DFT results

When Er on Lu's site in scheelite LuNbO4 in I41/a (in the growth that favours it most) is calculated with r2SCAN with HSE06 band edges (remark: further charges may be stable), the formation energy with Fermi level at valence band top (charge 0) is 0.07 eV.
We ran r2SCAN on Cr5Si3B (0001) in #193 (Cr3Si3 termination above Cr2B and, on the other side, Cr2B termination above Cr3Si3) and found that its mean surface energy is 2.24 J/m² and its mean tensile surface stress averaged over directions is 0.2 N/m.